fluorite-type cobalt disilicide [Fm-3m, #225], Ni<sub>Co</sub> center, 1-in-8 replacement; LAK; electronic density of states near the Fermi level (within about 0.4 eV): 0.296 states/eV per atom
CoAl<sub>2</sub> intermetallic [P-3m1, #164], neutral Al<sub>Co</sub> center, calculated in a cell of 27 atoms; rSCAN; electronic density of states near the Fermi level (within about 0.4 eV): 0.502 states/eV per atom; DOS spin polarization near E<sub>F</sub>: -26.74 %; total spin magnetic moment of the cell: 5.144 μ_B; largest atomic spin magnetic moment: 0.805 μ_B
4H-elemental silver [P6<sub>3</sub>/mmc, #194]; WC (remark: doubtful); electronic density of states near the Fermi level (within about 0.4 eV): 0.265 states/eV per atom
WSi2 [Immm], under -0.5% of biaxial strain in the (100) plane; GGA-PBE; electronic density of states near the Fermi level (within about 0.4 eV): 0.125 states/eV per atom
IrCuAl4 [I422], neutral O interstitial, 24-atom cell; GGA-PBEsol; electronic density of states near the Fermi level (within about 0.4 eV): 0.357 states/eV per atom
AlGaNAs [P3m1, #156], Fe<sub>Ga</sub> center (4-fold site), 1-in-8 replacement; GGA-PBE; electronic density of states near the Fermi level (within about 0.4 eV): 0.198 states/eV per atom; DOS spin polarization near E<sub>F</sub>: -29.60 %; total spin magnetic moment of the cell: 2.197 μ_B; largest atomic spin magnetic moment: 2.012 μ_B
hafnium tantalum carbide HfTa<sub>2</sub>C<sub>3</sub> [Immm, #71], neutral V<sub>C</sub> center (site 1 of 2), calculated in a cell of 30 atoms; r²SCAN; electronic density of states near the Fermi level (within about 0.4 eV): 0.262 states/eV per atom
Cu [Fm-3m]; revPBE; electronic density of states near the Fermi level (within about 0.4 eV): 0.319 states/eV per atom
Mg<sub>7</sub>Al intermetallic [P-6m2, #187], neutral V<sub>Al</sub> center, calculated in a cell of 48 atoms; LAK; electronic density of states near the Fermi level (within about 0.4 eV): 0.351 states/eV per atom
Ti<sub>3</sub>CN<sub>2</sub> [P-3m1, #164], neutral V<sub>Ti</sub> center (next to 6 N), calculated in a cell of 24 atoms; GGA-PBE; electronic density of states near the Fermi level (within about 0.4 eV): 0.247 states/eV per atom
CrMo intermetallic [Pm-3m, #221]; AM05 (remark: doubtful); electronic density of states near the Fermi level (within about 0.4 eV): 0.711 states/eV per atom; ħω_p (directional average): 6.025 eV; orientationally averaged ρλ figure of merit: 6.420 10⁻¹⁶ Ω m²
Fe6Co5Ni [Pmmm], Zn substituting for Co (site 3 of 3), 20% Zn; r²SCAN; electronic density of states near the Fermi level (within about 0.4 eV): 0.643 states/eV per atom; DOS spin polarization near E<sub>F</sub>: -57.29 %; total spin magnetic moment of the cell: 25.91 μ_B; largest atomic spin magnetic moment: 3.105 μ_B